DFT results

1. InBiTe2 (space group R-3m), (11-20) surface, 9.0 Å film: HSE ionisation energy 4.31 eV
2. barium silicide (BaSi2), slab model of the (010) surface, with a thickness of about 8 Å: r²SCAN ionisation energy 3.51 eV
3. tetragonal silver zinc phosphate (AgZnPO4) (space group #82), (100) surface, 10.2 Å thick film: HSE ionisation energy 8.01 eV
4. tetragonal HgZn2SSe2 (space group #119), (100) surface, 6.0 Å thick film: GGA-PBEsol ionisation energy 5.39 eV
5. mercury diiodide (HgI2), Cd(Hg) in a sheet, 1 in every 8 substituted: HSEsol ionisation energy 7.03 eV
6. palladous chloride (PdCl2), two-dimensional structure: r2SCAN+rVV10 ionisation energy 6.75 eV
7. orthorhombic MgCdS2 (space group #59), (010) surface, 15.9 Å thick film: HSE ionisation energy 5.83 eV
8. Ga3AlN2P2 (space group R3m), (11-20) surface, 8.8 Å film: HSE ionisation energy 5.51 eV
9. lead hexafluorozirconate (PbZrF6), slab model of the (110) surface, thickness ≈ 9 Å, Br substituted for the outermost F: LDA ionisation energy 7.15 eV
10. monoclinic Y4N2Te3 (space group #12), (010) surface, 8.1 Å thick film: GGA-PBEsol ionisation energy 4.20 eV
11. monoclinic MgSiPAs (space group #9), (010) surface, 4.1 Å thick film: GGA-PBEsol ionisation energy 5.51 eV
12. antiperovskite Sr3GeO (space group #62), (100) surface, 7.1 Å thick film: HSE ionisation energy 2.12 eV
13. monoclinic IrPTe (space group #14), (001) surface, 12.1 Å thick film: HSE ionisation energy 5.10 eV
14. orthorhombic In3NP2 (space group #44), (010) surface, 11.9 Å thick film: GGA-PBEsol ionisation energy 5.19 eV
15. monoclinic BaSbSe2F (space group #14), two-dimensional structure, layer count 1: r2SCAN+D3(BJ) ionisation energy 5.82 eV
16. double perovskite LiLa2NbO6, (010) surface, 11.5 Å thick film: HISS ionisation energy 7.03 eV
17. orthorhombic In3GaAlSb5 (space group #44), (100) surface, 6.8 Å thick film: HSE ionisation energy 4.95 eV
18. Na3Ca2TaO6 (space group Fddd), (001) surface, 14.6 Å film: r²SCAN ionisation energy 3.87 eV
19. orthorhombic BaHfSe3 (space group #63), (010) surface, 10.7 Å thick film: WC ionisation energy 4.45 eV
20. tetragonal SrScIn (space group #129), (100) surface, 9.8 Å thick film: r2SCAN+SOC ionisation energy 3.17 eV
21. orthorhombic MgCdTe2 (space group #31), (110) surface, 11.9 Å thick film: vdW-DF3-opt1 ionisation energy 5.75 eV
22. In2S3 (space group Imm2), (100) surface, 11.8 Å film: MGGAC ionisation energy 7.06 eV
23. Pb2CdS3 (space group Imm2), (100) surface, 10.6 Å film: LDA ionisation energy 4.65 eV
24. SrPo (space group Fm-3m), (001) surface, 16.9 Å film: r2SCAN+SOC ionisation energy 3.85 eV
25. orthorhombic Ba2MgP2 (space group #36), (100) surface, 6.6 Å thick film: HSE ionisation energy 3.42 eV
26. thortveitite-type scandium digermanate, (110) surface, 15.4 Å thick film: LDA ionisation energy 7.59 eV
27. rhombohedral AcOH (space group #166), (10-10) surface, 4.8 Å thick film: HSE ionisation energy 4.27 eV
28. tetragonal CdSnZn2Te4 (space group #82), (100) surface, 16.3 Å thick film: LDA ionisation energy 5.15 eV
29. monoclinic BiGaO3 (space group #14), (001) surface, 7.5 Å thick film: mBEEF ionisation energy 6.19 eV
30. RhSbSe4 (space group C2/m), sheet, 1 layer: r2SCAN+D3(BJ) ionisation energy 5.83 eV
31. monoclinic BaLaAgS3 (space group #11), (010) surface, 6.4 Å thick film: r²SCAN ionisation energy 4.40 eV
32. trigonal In2Al2PAs3 (space group #156), (11-20) surface, 4.1 Å thick film: r²SCAN ionisation energy 5.80 eV